DFT results

RPBE gives diffusion of the Al self-interstitial in bulk NiAl (remark: the same calculation in r2SCAN missed its lab check; the defect's lowest form includes an antisite, and might come apart) a migration barrier of 0.29 eV.